DFT results

r²SCAN on r²SCAN+rVV10 geometries run on hydroxylated (001) face of monoclinic-phase HfO2 bearing 7.6 bridging OH groups per square nanometer, F atom (in C4HF6; bonded to C; F-C 1.30 Å; one of 2 alike) of reacted hexafluorobutadiene (turned into C4HF6 (with H from the slab, on Hf and O)), adsorbate coverage of 0.95 per nm² (remark: other products may be lower) finished: Bader charge on F in the ground state = -0.64 e, Bader charge on F in the core-hole state, including the charge of the hole = 0.08 e, Bader electron gain ΔN of the adsorbate in response to core ionization (overestimates the transferred charge) = 0.14
DFT (r2SCAN) run on hexagonal La2O3 (P-3m1, trigonal), germanium-fluorine pair (Ge_La–F_O), charge 0, on the O site with 4 La at 2.37 to 2.45 Å, atom: F with 3 La at 2.46 to 2.50 Å, 3 O at 2.81 to 3.09 Å and 1 Ge at 3.05 Å, part of the defect finished: ground-state Bader charge of F = -0.83 e